At the HSE06 level, Ta2WB6 (R-3m, rhombohedral) shows a density of states within about 0.2 eV of the Fermi energy of 0.307 states/eV per atom, a Voigt–Reuss–Hill shear modulus of 201.6 GPa, a modulus of elasticity (Hill average) of 499.0 GPa, an elastic stiffness c11 of 655.3 GPa, an elastic stiffness c12 of 153.5 GPa and an elastic stiffness c13 of 210.4 GPa. At the r²SCAN level, NiCu2Al (P4/mmm, tetragonal) shows a density of states within about 0.2 eV of the Fermi energy of 0.445 states/eV per atom, an average band velocity magnitude at EF of 5.809 10⁵ m/s, an unscreened plasma energy averaged over polarisation directions of 6.533 eV, an in-plane Drude plasma frequency of 6.983 eV, an intraband plasma frequency ωp (E ∥ c) of 5.526 eV and a ρ × λ (directional average) of 7.748 10⁻¹⁶ Ω m². According to r2SCAN+SOC, V2Pd (Fmmm, orthorhombic) has a density of states within about 0.2 eV of the Fermi energy of 0.990 states/eV per atom and an average band velocity magnitude at EF of 3.297 10⁵ m/s. According to HSE06, Ti6InGa (P-6m2, hexagonal) has a density of states within about 0.2 eV of the Fermi energy of 0.373 states/eV per atom. In the lab, unstrained Mn3Pt (cubic, Pm-3m) shows an ordered moment of 3 μB (for Mn, 77 K). At the LDA level, L12 Mn3Pt (Pm-3m) (+1.2% uniaxial strain along [110]) shows a density of states within about 0.2 eV of the Fermi energy of 1.785 states/eV per atom, an average band velocity magnitude at EF of 2.058 10⁵ m/s, a spin polarisation near the Fermi level of -0.47 % and a largest on-site spin moment of 3.190 μB. According to PBEsol, YRu2GeSi (I4mm, tetragonal) has a density of states within about 0.2 eV of the Fermi energy of 0.540 states/eV per atom, a Voigt–Reuss–Hill shear modulus of 72.58 GPa, a modulus of elasticity (Hill average) of 188.4 GPa, an elastic stiffness c11 of 247.0 GPa, an elastic stiffness c12 of 112.3 GPa and an elastic stiffness c13 of 113.0 GPa. According to PBEsol, Mn3Co4Sn (I4/mmm, tetragonal) has a density of states within about 0.2 eV of the Fermi energy of 0.604 states/eV per atom, a spin polarisation near the Fermi level of 98.07 % and a largest on-site spin moment of 3.164 μB. At the LDA+SOC level, Sn2CGe (P6_3mc, hexagonal) (-1.2% (10-10) biaxial strain) shows a density of states within about 0.2 eV of the Fermi energy of 0.190 states/eV per atom.